Computed values

InRbS$_{2}$ (I4/mcm) / PET-OMAD-S (machine-learned potential) / shear modulus (Hill average): 14.21 GPa / Young's modulus (Hill average): 35.56 GPa / elastic constant C11: 44.01 GPa / elastic constant C12: 8.91 GPa / elastic constant C13: 7.05 GPa / elastic constant C33: 90.06 GPa
PbCa$_{3}$S$_{4}$ (P4/mmm), 2 GPa / r²SCAN / change in volume: -3.052 %
AuCuBa$_{2}$O$_{4}$ (P4/mmm), (100) plane strained biaxially by -3% / r²SCAN / lowest optical phonon at the zone centre (negative if imaginary): 73.45 cm⁻¹
Au$_{3}$Nb$_{2}$Ta (P4/mmm) / PBEsol+SOC (remark: doubtful: it includes the strain energy of another functional's geometry) / energy of formation: -0.15 eV/atom
Zr$_{3}$HfS$_{8}$ (Pm) / HSE06+D3(BJ) / bulk modulus: 46 GPa
AlWSeS$_{3}$ (Amm2) / SOGGA / energy of formation: -0.48 eV/atom
Mg$_{3}$S$_{2}$Se (Immm) / HSE / calculated smallest direct gap: 3.227 eV
InAlO3 (R-3) / r²SCAN / density: 5.987 g/cm³ / mean distance to the nearest neighbour: 1.935 Å / lattice constant a: 5.098 Å / lattice constant c: 14.03 Å / mean distance from the In site to its 6 nearest neighbours: 2.196 Å